Calculated properties

Formula & Symmetry & System & Theory & Remark & Computed minimum direct band gap [eV] \\
\hline
SrO2 & Cmcm & (100) surface, 7.7 Å film & GW (G0W0@r²SCAN) & doubtful & 5.490 \\
Rb2CaZn2Se4(010) & C2/m, monoclinic & 6.2 Å thick film & hybrid DFT (HSE06) & - & 1.350 \\
GaB2P3(100) & Imm2, orthorhombic & 5.1 Å thick film & hybrid DFT (HSE06) & - & 0.873 \\
FrLi2As & Pmmn & (010) surface, 14.1 Å film & HISS & - & 1.300 \\